{"formula": "HfSnS4", "sg": "P3m1", "case": "+2.25% shear strain between [1-100] and [11-20]", "xc": "HSE06@PBE", "computed band gap Eg [eV]": 1.89}
{"formula": "MoSTe", "sg": "P-3m1", "case": "-3% biaxial strain in the (0001) plane", "xc": "PW91", "remark": "doubtful: the gap is so narrow that the bands may be crossed or inverted", "computed direct band gap [eV]": 1.230}
{"formula": "Bi2TiAlO6", "sg": "I4/m", "xc": "LDA", "V/N [Å3/atom]": 11.1}
{"formula": "ordered In0.25Al0.75As", "sg": "P-43m", "case": "+1.5% uniaxial strain along [001]", "xc": "RPBE", "harmonic average of the effective mass of holes over crystal directions [m_0]": 0.190}